Simulation summary

r2SCAN+rVV10 predicts that AgPdBr4 (space group C2/c) has an average volume per atom of 26 Å³ per atom.
r2SCAN+rVV10 gives a random substitutional alloy of Sn(Se0.7405Te0.2595)2 (space group P-3m1, #164) an average volume per atom of 28 Å³ per atom.
r2SCAN+rVV10 gives Ba1 Cu2 Ge1 Se4 (space group P3_121, #152) an average volume per atom of 25 Å³ per atom.
r2SCAN+rVV10 predicts that Cu2 F8 Ti1 (space group C2/m, #12) has an average volume per atom of 12 Å³ per atom.